| crystal | space group | system | theory | relative weight of the Wigner coherence term in κ_lat at 600 K (BTE with an ML interatomic potential) [%] | proportion of heat-carrying phonon scattering due to 4-phonon interactions at 600 K (Peierls-Boltzmann equation, machine-learning force field) [%] | phonon mean free path at 50% cumulative lattice thermal conductivity at 600 K (BTE, machine-learning potential) [nm] |
|---|---|---|---|---|---|---|
| scheelite-type VYO4 | - | temperature: 600 | Boltzmann equation in PET-MAD, on a structure that the potential relaxed and DFT didn't | 15 | 7 | 10.0 |
| tetragonal VNbO5 | No. 85 | temperature: 600 | Boltzmann equation in PET-MAD, on a structure that the potential relaxed and DFT didn't | 21 | 16 | 7.4 |